1. HgZn3Se3Te in P3m1, #156, neutral Te vacancy, 32 atoms/cell: HLE16 calculated largest gap near E_F 0.434 eV, calculated highest occupied to lowest unoccupied eigenvalue gap 0.434 eV
2. Ga5Al2P5As2 in Cm, #8, neutral P vacancy (site 4 of 5), 28-atom supercell, elemental reference states: HSE06 (remark: doubtful: it includes the strain energy of another functional's geometry) formation enthalpy 4.2 eV
3. VWMoRu in F-43m, #216, neutral Mo antisite on the W site, 32 atoms/cell: HSE06 DOS near E_F (about ±0.4 eV) 0.742 states/eV per atom
4. FeBi2HfO6 in P21/c, Sn substituting for Bi, 1 in 8: PBEsol net magnetic moment of the simulation cell (spin only) 17 μ_B, maximum spin magnetic moment on a single atom 3.585 μ_B
5. PtSbAs in P213, (001) surface, 12.4 Å film: N12-SX VBM depth below vacuum 4.9 eV
6. MgZn3SSe3(010) surface in Cm, #8, slab thickness = 8.0 Å: r2SCAN+D4 specific surface energy 0.5 J m⁻²
7. ZrSHCl in R3m, #160, sheet, 1L: rev-vdW-DF2 calculated smallest valence-to-conduction band gap at the same k-point 2.202 eV
8. TaNb6Mo2(100) surface in C2/m, #12, slab thickness = 14.6 Å: PBEsol DOS near E_F (about ±0.2 eV) 1.079 states/eV per atom
9. CoAl3(0001) surface in P63/mmc, #194, slab thickness = 15.0 Å: r2SCAN specific surface energy 1.7 J m⁻²
10. Ta3MoN4 in P2/m, #10: HSE06 DOS near E_F (about ±0.4 eV) 0.288 states/eV per atom
11. Ba3SiO5 in I4/mcm, Cs substituting for Ba (8-fold site), 1 in 12: HSE06 (remark: doubtful: it includes the strain energy of another functional's geometry) substitution energy 4.7 eV
12. Mg9LaSc2 in C2/m, #12, neutral Sc vacancy, 36 atoms/cell: r2SCAN DOS near E_F (about ±0.4 eV) 0.780 states/eV per atom